According to PBE+D3(BJ), a neutral Si monovacancy (next to 2 C) in monoclinic Si5C4Ge [Cm] (30-atom cell) has a D(E) averaged from about 0.4 eV below to about 0.4 eV above E_F of 0.137 states/eV per atom.
According to rev-vdW-DF2, the (100) orthorhombic IrPtGe2 surface [Pmn21] (3.7 Å film) has a work function Φ of 4.88 eV.